Computed values

The (100) surface of Ba2YO3F [P4/nmm] (6.5 Å film) was studied in TM, where its CBM depth below vacuum equals 1.4 eV. Within GGA-PBEsol, the Pb_Sb defect in L21 MgNi₂Sb (1 out of 8) is found to have a mean density of states in a window of roughly ±0.4 eV centred on E_F of 0.463 states/eV per atom. MgRh₄Zn₃ [R3̄m] was studied in PET-MAD-S 1.6 (machine-learned potential), where its lowest optical phonon frequency at Γ (imaginary shown as negative) equals 98.46 cm^-1. Within GGA-PBEsol, the Sb_Ge defect in GeSi₇ [P4̄m2] (1 out of 4) is found to have an energy of substitution of 0.9 eV. Within HSE06 hybrid DFT, the V_Ga⁰ defect (site 1 of 3) in Mg₂NiGa₈ [P4/mmm] (33-atom cell, chemical potentials of the pure elements) (remark: doubtful: it includes the strain energy of another functional's geometry) is found to have a defect formation enthalpy ΔH_f of -0.1 eV. The Zr_Lu defect in CsLuTe₂ [P6₃/mmc] (1 out of 8) was studied in HSE06 hybrid DFT, where its calculated widest band gap in the vicinity of the Fermi level equals 1.195 eV, its calculated HOMO-LUMO gap equals 0.000 eV, its total spin moment m_s of the cell equals 1 Bohr magnetons and its highest spin magnetic moment among all atomic sites equals 0.550 Bohr magnetons. Within GGA-PBEsol, the Hg_In defect in Ba₂RuInO₆ [Fm3̄m] (1 out of 4) (remark: not the ground state) is found to have a calculated HOMO-LUMO gap of 0.000 eV. Within HSE06 hybrid DFT, a neutral Br vacancy (next to 2 Ge and 1 Pb) in a sheet of PbGe2Br6 (27-atom cell) (remark: doubtful) is found to have a total spin moment m_s of the cell of 1 Bohr magnetons. TaNb₃S₈ [Immm] was studied in PET-OMAD-S (machine-learned potential) (remark: doubtful: the cell is unstable against strain in DFT), where its G_VRH equals 46.36 GPa, its E_Hill equals 122.3 GPa, its Poisson's ratio (Voigt–Reuss–Hill average) equals 0.319, its longitudinal sound velocity v_l (polycrystalline) equals 5.874 km s⁻¹, its transverse elastic wave velocity in the polycrystal equals 3.027 km s⁻¹ and its elastic Debye temperature θ_D equals 374.4 K. CaHgO₂(112̄0) surface [P6₃/mmc] (thickness t = 3.6 Å) was studied in r2SCAN+D3(BJ)-ATM, where its CBM depth below vacuum equals 2.4 eV. Within DFT-LDA, Ga₂Te₅ [C2/m] is found to have an enthalpy of formation of -0.2 eV/atom. Within v2-sregTM, TiTaMo4 [Cmmm] is found to have a mean density of states in a window of roughly ±0.2 eV centred on E_F of 0.585 states/eV per atom. AuCuIn(001) surface [I4/mmm] (thickness t = 13.6 Å) was studied in vdW-DF-cx (remark: doubtful: it includes the strain energy of another functional's geometry), where its surface formation energy equals 1.0 J/m². The I_Se defect (next to 1 Ag and 3 Cr) in Cr₄AgZnSe₈ [I4̄m2] (1 out of 16) was studied in r2SCAN meta-GGA, where its mean density of states in a window of roughly ±0.4 eV centred on E_F equals 0.241 states/eV per atom, its spin polarisation near the Fermi level equals 53.66 %, its total spin moment m_s of the cell equals 23.13 Bohr magnetons and its highest spin magnetic moment among all atomic sites equals 3.056 Bohr magnetons. Within HSE06 hybrid DFT, Ta₅Mo₄Ni(110) surface [P4/mmm] (thickness t = 6.8 Å) is found to have a work function Φ of 4.8 eV. Mg3Rh3In [R-3m] was studied in MACE-MPA-0 (machine-learned potential), where its stiffness matrix element C44 equals 48.46 GPa and its Poisson's ratio (Voigt–Reuss–Hill average) equals 0.263.